{"compound": "tetragonal SnO₂ (P42/mnm) with 4.17% of the Sn atoms replaced by W (1.1×10²¹ cm⁻³)", "system": "periodic dopants in charge state q = 0, undoped lattice parameters from r2SCAN, w/o SOC", "method": "LAK on r²SCAN geometries", "remark": "not checked against measurements; dopant states pin the Fermi level, so the carrier count is an estimate", "mean energy of the second-lowest majority-spin W d level in the conduction band (above the valence band edge) [eV]": 3.73, "bottom of the second-lowest majority-spin W d level in the conduction band (above the valence band edge) [eV]": 3.71, "top of the second-lowest majority-spin W d level in the conduction band (above the valence band edge) [eV]": 3.79, "filling of the second-lowest majority-spin W d level in the conduction band [%]": 0.0, "share on W of the second-lowest majority-spin W d level in the conduction band [%]": 72}
{"compound": "W-doped InGaZnO₄ (R3m, 25% of Ga sites substituted, 3.1×10²¹ cm⁻³)", "system": "non-SOC calculation, crystal with distinct Ga and Zn layers, ordered array of charge-neutral dopants, local symmetry C_s, undoped lattice constants from r2SCAN", "method": "r2SCAN meta-GGA", "remark": "not checked against measurements; another form is close in energy, and other methods may prefer it; its carriers are neither clearly free nor bound", "mean energy of the second-lowest majority-spin W d level in the conduction band (above the valence band edge) [eV]": 3.09, "bottom of the second-lowest majority-spin W d level in the conduction band (above the valence band edge) [eV]": 2.86, "top of the second-lowest majority-spin W d level in the conduction band (above the valence band edge) [eV]": 3.17, "filling of the second-lowest majority-spin W d level in the conduction band [%]": 78, "share on W of the second-lowest majority-spin W d level in the conduction band [%]": 69}
{"compound": "W-doped InGaZnO₄ (R3m, 11.1% of Ga sites substituted, 1.4×10²¹ cm⁻³)", "system": "non-SOC calculation, crystal with distinct Ga and Zn layers, ordered array of charge-neutral dopants, local symmetry C_s, undoped lattice constants from r2SCAN", "method": "TASK on r²SCAN geometries", "remark": "not checked against measurements; another form is close in energy, and other methods may prefer it", "mean energy of the second-lowest majority-spin W d level in the conduction band (above the valence band edge) [eV]": 4.10, "bottom of the second-lowest majority-spin W d level in the conduction band (above the valence band edge) [eV]": 4.02, "top of the second-lowest majority-spin W d level in the conduction band (above the valence band edge) [eV]": 4.16, "filling of the second-lowest majority-spin W d level in the conduction band [%]": 0.0, "share on W of the second-lowest majority-spin W d level in the conduction band [%]": 67}
{"compound": "In2O3 (Ia-3) with W on 6.25% of the In sites (1.9×10²¹ cm⁻³)", "system": "periodic array of neutral dopants, site beside 6 O, at the undoped r2SCAN lattice, site symmetry 2, no spin-orbit coupling", "method": "HSE06 on r²SCAN geometries", "remark": "not checked against measurements; another form is close in energy, and other methods may prefer it", "mean energy of the second-lowest majority-spin W d level in the conduction band (above the valence band edge) [eV]": 5.38, "bottom of the second-lowest majority-spin W d level in the conduction band (above the valence band edge) [eV]": 5.36, "top of the second-lowest majority-spin W d level in the conduction band (above the valence band edge) [eV]": 5.40, "filling of the second-lowest majority-spin W d level in the conduction band [%]": 0.0, "share on W of the second-lowest majority-spin W d level in the conduction band [%]": 66}
{"compound": "tungsten-doped In₂O₃ (Ia-3) containing 9.5×10²⁰ cm⁻³ of substitutional W_In (3.12% of that sublattice)", "system": "ordered array of neutral impurities, 6 nearest-neighbor O, pure host's r2SCAN lattice, local symmetry 2, spin-orbit coupling neglected", "method": "HSE06 on r²SCAN geometries", "remark": "not checked against measurements; another form is close in energy, and other methods may prefer it", "mean energy of the second-lowest majority-spin W d level in the conduction band (above the valence band edge) [eV]": 5.37, "bottom of the second-lowest majority-spin W d level in the conduction band (above the valence band edge) [eV]": 5.37, "top of the second-lowest majority-spin W d level in the conduction band (above the valence band edge) [eV]": 5.38, "filling of the second-lowest majority-spin W d level in the conduction band [%]": 0.0, "share on W of the second-lowest majority-spin W d level in the conduction band [%]": 52}
{"compound": "tetragonal SnO₂ (P42/mnm) with 6.25% of the Sn atoms replaced by W (1.7×10²¹ cm⁻³)", "system": "periodic dopants in charge state q = 0, undoped lattice parameters from r2SCAN, w/o SOC", "method": "r2SCAN meta-GGA", "remark": "not checked against measurements; dopant states pin the Fermi level, so the carrier count is an estimate", "mean energy of the second-lowest majority-spin W d level in the conduction band (above the valence band edge) [eV]": 3.59, "bottom of the second-lowest majority-spin W d level in the conduction band (above the valence band edge) [eV]": 3.52, "top of the second-lowest majority-spin W d level in the conduction band (above the valence band edge) [eV]": 3.63, "filling of the second-lowest majority-spin W d level in the conduction band [%]": 0.0, "share on W of the second-lowest majority-spin W d level in the conduction band [%]": 69}